Simulation summary

- 4H-silicon carbide, Er(Si) center, polytype 4H, cubic (k) Si site, charge state -1, direction-averaged, carrier scattering of phonons omitted: PBEsol (partly with r2SCAN force constants) + T-matrix and Boltzmann transport (remark: the same calculation in r2SCAN missed its lab check on dopants that give free carriers; the defect's scattering is probably a little low; from a small supercell, whose images affect the defect strongly) κ_lat(300 K) at a defect concentration of 1×10¹⁷ cm⁻³ 421 W/m-K, κ_lat(300 K) at a defect concentration of 1×10¹⁸ cm⁻³ 394 W/m-K, κ_lat(300 K) at a defect concentration of 1×10¹⁹ cm⁻³ 289 W/m-K, lattice heat conductivity for 1 × 10²⁰ defects per cubic centimetre at 300 K 125 W/m-K
- (2×1)-reconstructed Si(100) with each dimer capped by one NH₂ and one H (NH₂ groups all on the same side of the row), (dimethylamino)trimethylsilane adsorbed, surface cell area 1.18 nm²: HSE06-D3(BJ)//r2SCAN+rVV10 (remark: not checked against measurements) E_ads of the molecule (negative = bound) -0.61 eV
- interstitially incorporated N₂ molecule in amorphous indium-gallium oxide (In:Ga molar ratio of 1:1), site next to a void, relaxing at q = 0 to an N₂ molecule with no N–metal bonds, Fermi level at the CBM, referenced to gas-phase N₂: DD-PBE0 (remark: a learned potential made the glass; not checked against measurements; without dispersion; one site in one model) formation energy in charge state 0 1.51 eV
- (3-aminopropyl)triethoxysilane adsorbed on amorphous Al2O3 with 7.2 OH per nm², coverage 0.45 per nm², intact: r2SCAN+rVV10 (remark: one small patch, and a learned potential made the glass; the surface is metastable, as it has a lower form) distortion energy of the surface on adsorption 0.62 eV, deformation energy of the adsorbate 0.17 eV, interaction energy of adsorbate and substrate frozen in their adsorbed geometries -3.13 eV, dispersion component of the adsorption energy from the nonlocal correlation functional -0.71 eV